Calculations on MgZnO2 (Pmc21) with H on 6.25% of the O sites (2.6×10²¹ cm⁻³) (ordered alloy, periodic array of neutral dopants, site beside 2 Mg and 2 Zn, at the undoped r2SCAN lattice, site symmetry m, no spin-orbit coupling) with LAK on r²SCAN geometries (remark: the same calculation in HSE06 missed its lab check; another form is close in energy, and other methods may prefer it) yield an optical effective mass along a (undoped host with as many electrons in rigid bands) of 0.587 m_e, an optical effective mass along b (undoped host with as many electrons in rigid bands) of 0.606 m_e and an optical effective mass along c (undoped host with as many electrons in rigid bands) of 0.596 m_e.
With TASK on r²SCAN geometries, we obtain for MgZnO2 (Pmc2₁) with 6.25% Ce substitution for Mg (1.3×10²¹ cm⁻³) (ordered alloy, periodic array of neutral dopants, at the undoped r2SCAN lattice, no spin-orbit coupling) (remark: the same calculation in HSE06 missed its lab check) an optical effective mass along a (undoped host with as many electrons in rigid bands) of 0.502 m_e, an optical effective mass along b (undoped host with as many electrons in rigid bands) of 0.531 m_e and an optical effective mass along c (undoped host with as many electrons in rigid bands) of 0.513 m_e.
Calculations on Al-doped MgZnO2 (Pmc2₁) with 3.12% of the Zn sites replaced by Al (6.6×10²⁰ cm⁻³) (ordered alloy, periodic array of neutral dopants, at the undoped r2SCAN lattice, no spin-orbit coupling) with LAK on r²SCAN geometries (remark: the same calculation in HSE06 missed its lab check) yield an optical effective mass along a (undoped host with as many electrons in rigid bands) of 0.432 m_e, an optical effective mass along b (undoped host with as many electrons in rigid bands) of 0.449 m_e and an optical effective mass along c (undoped host with as many electrons in rigid bands) of 0.442 m_e.
Calculations on β-Ga2O3:I (C2/m) with [I] = 3.2×10²¹ cm⁻³ (5.56% of the O sites) (periodic array of neutral dopants, site beside 3 Ga (1 of them tetrahedral), at the undoped r2SCAN lattice, no spin-orbit coupling) with TASK on r²SCAN geometries (remark: the same calculation in HSE06 missed its lab check) yield an optical effective mass along a (undoped host with as many electrons in rigid bands) of 0.648 m_e, an optical effective mass along b (undoped host with as many electrons in rigid bands) of 0.576 m_e and an optical effective mass normal to a and b (undoped host with as many electrons in rigid bands) of 0.571 m_e.